Calculated properties

We ran r²SCAN on AgPtCu (P3m1) and found that its density of states within about 0.4 eV of the Fermi level is 0.345 states/eV per atom.
When the (10-10) surface of PbSi5C6 (P31m) (4.8 Å film) is calculated with DFT-LDA, the electron affinity is 5.53 eV.
We ran r²SCAN on Pd substituting for Au (next to 2 Ag and 10 Au) in AgAu7 (Fm-3m) (1 in 28) and found that its density of states within about 0.4 eV of the Fermi level is 0.264 states/eV per atom.
We ran PET-OMat-S (machine-learned potential) on a neutral In vacancy (site 3 of 4) in In2GaN3 (P3m1) (36-atom cell, from the pure elements) and found that its formation energy is 5.87 eV.
When Sn substituting for Ga in YGa2 (P6/mmm) (25% Sn) is calculated with LDA (VWN), the density of states within about 0.4 eV of the Fermi level is 0.361 states/eV per atom.
We ran DFT-LDA on a (110)-oriented FeCo2Ni surface (P4/mmm) (3.5 Å film) and found that its net magnetic moment is 1.79 μB per atom.
We ran GGA-PBEsol on a (110)-oriented W surface (8.9 Å film) and found that its mean distance to the nearest neighbour is 2.674 Å, its distance between the film's outermost nuclei is 6.559 Å and its shortest distance between two atoms is 2.674 Å.
When a neutral W vacancy in NbWTe4 (P-6m2) (24-atom cell, from the pure elements) is calculated with rev-vdW-DF2, the formation energy is 2.22 eV.